Computed values

compound; system; theory; remark; result
Si(OEt)4 adsorbed on fluorinated bixbyite Y2O3(111), with 3.1 bridging F per nm²; coverage 0.52 per nm², intact; ωB97M-V//r2SCAN+rVV10; not checked against measurements; E_ad (negative values indicate attraction to the surface) -2.73 eV
Hhfac adsorbed on Ir(100); Hhfac: hexafluoroacetylacetone (enol); optB88-vdW//rev-vdW-DF2; the same calculation in rev-vdW-DF2 missed its lab check; "adsorption energy, with more negative values meaning stronger binding -2.43 eV; E_form using H2O, CH4, HF and H2 gases as references 7.11 eV"